Computed values

r²SCAN predicts that Al replacing Co in L12 VCo3 (1 out of 24) has an electronic DOS in a window of about ±0.4 eV centered on the Fermi energy of 0.780 states/eV per atom. GGA-PBEsol gives neutral antisite Nb on the Ru sublattice in NbRuPt2 in P4/mmm, tetragonal (supercell of 32 atoms) an electronic DOS in a window of about ±0.4 eV centered on the Fermi energy of 0.621 states/eV per atom. HISS gives a neutral Hf vacancy (site 2 of 2) in Hf5TiN6 in R32, rhombohedral (supercell of 48 atoms) an electronic DOS in a window of about ±0.4 eV centered on the Fermi energy of 0.208 states/eV per atom. HSE predicts that neutral antisite Mg on the Zn sublattice in Mg7Zn in P-6m2, hexagonal (supercell of 48 atoms) (remark: doubtful) has an electronic DOS in a window of about ±0.4 eV centered on the Fermi energy of 0.284 states/eV per atom. MS-B86bl gives Ir3S8 in R-3, rhombohedral an electronic DOS in a window of about ±0.4 eV centered on the Fermi energy of 0.232 states/eV per atom. MS-B86bl gives Ta7Nb5 in Cmmm, orthorhombic an electronic DOS in a window of about ±0.4 eV centered on the Fermi energy of 1.369 states/eV per atom. AM05+U predicts that Se substituting for P (site 2 of 6) in WMo3P6As2 in Cm (1 in 18) has an electronic DOS in a window of about ±0.4 eV centered on the Fermi energy of 0.147 states/eV per atom. rMS-RPBEl gives Ni3Bi2Se2 in I213, cubic an electronic DOS in a window of about ±0.4 eV centered on the Fermi energy of 0.324 states/eV per atom. r²SCAN gives Zr4HF3 in I-42m, tetragonal an electronic DOS in a window of about ±0.4 eV centered on the Fermi energy of 0.612 states/eV per atom. GGA-PBEsol gives In substituting for Mo in MoP2 in Cmc21 (12.5% In) an electronic DOS in a window of about ±0.4 eV centered on the Fermi energy of 0.272 states/eV per atom. HSE predicts that the neutral Rh self-interstitial in La2Rh4InSn3 in P-4m2, tetragonal (supercell of 30 atoms) has an electronic DOS in a window of about ±0.4 eV centered on the Fermi energy of 0.430 states/eV per atom. DFT-LDA gives Cd replacing Al (12-fold site) in Mn3CoAl4 in P4/mmm, tetragonal (1 out of 16) an electronic DOS in a window of about ±0.4 eV centered on the Fermi energy of 0.574 states/eV per atom, a DOS spin polarization near EF of -35.28 %, a cell spin magnetic moment of 30.54 μB and a maximum site-projected spin moment of 2.833 μB.